Calculated properties

When CsPdO6Br [P312] (+2.25% biaxial strain in the (11-20) plane, other dimensions held) is calculated with PET-OMat-S (machine-learned potential), the E_strain is 5.998 meV/atom and the direction-averaged in-plane stress σ_ip (positive for tension) is 2.369 GPa.

When AsS [C2/c] (at 3 GPa) is calculated with r2SCAN0, the calculated bandgap energy is 2.48 eV. In the lab, AsS (realgar, P21/c) at ambient pressure shows a band gap of 2.5 eV.